Calculated properties

| Formula | Symmetry | System | Method | Remark | Result |
|---|---|---|---|---|---|
| Bi2PdY6(10-10) slab | P-62m | 21.7 Å thick film | SOGGA | - | density of states within about 0.2 eV of the Fermi energy 1.375 states/eV per atom |
| Mg3Y2Au4 | P-3m1 | (10-10) surface, 8.2 Å film | MS0 | doubtful | density of states within about 0.2 eV of the Fermi energy 0.580 states/eV per atom |
| InPd | C2/m | - | PBEsol | - | density of states within about 0.2 eV of the Fermi energy 0.362 states/eV per atom |
| Ga2Ta3Zr(1 1 0) slab | Fmm2 | 4.5 Å thick film | PBEsol | - | density of states within about 0.2 eV of the Fermi energy 0.794 states/eV per atom |
| C2GeSnTi4(11-20) slab | P-6m2 | 6.2 Å thick film | PBEsol | - | density of states within about 0.2 eV of the Fermi energy 0.792 states/eV per atom |
| Pt4RuW5(1 0 1) slab | P4/mmm | 10.8 Å thick film | PBEsol | - | density of states within about 0.2 eV of the Fermi energy 0.938 states/eV per atom |
| TaTi2Si3 | P2/m | (100) surface, 5.6 Å film | PBEsol | - | density of states within about 0.2 eV of the Fermi energy 0.840 states/eV per atom |
| Ag3AlLa | I4mm | - | HSEsol | - | density of states within about 0.2 eV of the Fermi energy 0.629 states/eV per atom |
| Fe5GaTi4(1 0 1) slab | P4/mmm | 5.7 Å thick film | r²SCAN+rVV10 | doubtful | density of states within about 0.2 eV of the Fermi energy 0.570 states/eV per atom; spin polarization near the Fermi level -14.68 %; max. atomic spin moment m_s 3.004 μB |
| SrCu2In5 | C2/m | - | BEEF-vdW | - | density of states within about 0.2 eV of the Fermi energy 0.315 states/eV per atom |
| Ti2Nb | I4/mmm | (001) surface, 4.4 Å film | mTASK | - | density of states within about 0.2 eV of the Fermi energy 1.624 states/eV per atom |
| Nb6PdW(1 0 0) slab | I4/mmm | 9.2 Å thick film | PBEsol | - | density of states within about 0.2 eV of the Fermi energy 1.089 states/eV per atom |
| MgYNi2Si2 | P-3m1 | (10-10) surface, 13.9 Å film | r²SCAN+rVV10 | - | density of states within about 0.2 eV of the Fermi energy 0.559 states/eV per atom |
| Al2Sc(10-10) slab | P6_3/mmc | 4.6 Å thick film | LDA | - | density of states within about 0.2 eV of the Fermi energy 0.600 states/eV per atom |
| Fe2Co3 | R-3m | (10-11) surface, 8.5 Å film | BEEF-vdW | not the ground state | density of states within about 0.2 eV of the Fermi energy 0.998 states/eV per atom; spin polarization near the Fermi level -68.65 %; max. atomic spin moment m_s 2.773 μB |
| Sc4InC2S | P-6m2 | (11-20) surface, 6.7 Å film | vdW-DF3-opt1 | - | density of states within about 0.2 eV of the Fermi energy 0.319 states/eV per atom |
| RhCo2 | P4/nmm | (001) surface, 10.4 Å film | PBEsol | - | density of states within about 0.2 eV of the Fermi energy 1.496 states/eV per atom; spin polarization near the Fermi level -37.48 %; max. atomic spin moment m_s 1.806 μB |
| Pd4Pt4Zn(1 1 0) slab | I4/mmm | 17.4 Å thick film | r2SCAN | - | density of states within about 0.2 eV of the Fermi energy 1.138 states/eV per atom |
| Au6GeSr(11-20) slab | R-3m | 10.3 Å thick film | MS1 | - | density of states within about 0.2 eV of the Fermi energy 0.298 states/eV per atom |
| In2La6N(1 1 1) slab | Fm-3m | 11.6 Å thick film | HISS | - | density of states within about 0.2 eV of the Fermi energy 0.817 states/eV per atom |
| HgTl(1 1 0) slab | Pm-3m | 8.0 Å thick film | HSE03+SOC | - | density of states within about 0.2 eV of the Fermi energy 0.527 states/eV per atom |
| CuHf6Te2 | - | (10-10) slab, film thickness ~13 Å, plane indexed on the ordered lattice, Zr replacing the outermost Hf atoms | HSE06 | doubtful: the cells may be in different spin or electronic states, so their differences needn't come from the stated change | density of states within about 0.2 eV of the Fermi energy 0.433 states/eV per atom |
| LuNi(0 1 0) slab | Pnma | 8.0 Å thick film | LDA | - | density of states within about 0.2 eV of the Fermi energy 0.728 states/eV per atom |
| Ir5Ru4(1 1 0) slab | I4/mmm | 11.4 Å thick film | r2SCAN | - | density of states within about 0.2 eV of the Fermi energy 1.132 states/eV per atom |
| Mn2B (dimanganese boride) | Fddd | (0 1 0)-oriented surface, 7.1 Å thick film | LDA | doubtful: the cells may be in different spin or electronic states, so their differences needn't come from the stated change | density of states within about 0.2 eV of the Fermi energy 1.015 states/eV per atom |
| SScZr(1 0 0) slab | P4/nmm | 3.6 Å thick film | AM05 | - | density of states within about 0.2 eV of the Fermi energy 1.009 states/eV per atom |
| TiZnGa | P63/mmc | (11-20) surface, 4.2 Å film | r2SCAN | - | density of states within about 0.2 eV of the Fermi energy 1.139 states/eV per atom |
| C2N2Nb3Zr(1 1 0) slab | P4/mmm | 8.9 Å thick film | r2SCAN | doubtful | density of states within about 0.2 eV of the Fermi energy 0.397 states/eV per atom |
| AsNZr2 | - | (110) slab, parent-cubic {100} orientation, thickness of about 8 Å, with replacement of the outermost arsenic by phosphorus | PBEsol | doubtful | density of states within about 0.2 eV of the Fermi energy 0.492 states/eV per atom |
| CuNbRu2Ta2(1 1 0) slab | P4mm | 6.4 Å thick film | r2SCAN | - | density of states within about 0.2 eV of the Fermi energy 0.605 states/eV per atom |
| Ir3Rh2 | I4/mmm | - | PBEsol | - | density of states within about 0.2 eV of the Fermi energy 1.052 states/eV per atom |
| Sc5Bi4Te | I4/m | (110) surface, 13.2 Å film | r²SCAN+SOC | - | density of states within about 0.2 eV of the Fermi energy 0.325 states/eV per atom |